First-principles data

AlCuLa2 [P4/mmm] (under uniaxial strain of -1.5% in the [001] direction, other dimensions fixed) was studied in DFT (PBE), where its N(E) within ~0.2 eV of E_F equals 0.869 states/eV per atom, its mean Fermi speed equals 3.190 10⁵ m/s, its energy relative to the unstrained structure equals 1.550 meV atom⁻¹ and its uniaxial stress σ (positive in tension) equals -1.181 GPa.